Calculated properties

Q: What does PBEsol give for orthorhombic NbW2Si6 (niobium tungsten silicide) (Fmmm, orthorhombic)?
A: The longest W–neighbour distance in the first coordination sphere is 2.647 angstrom.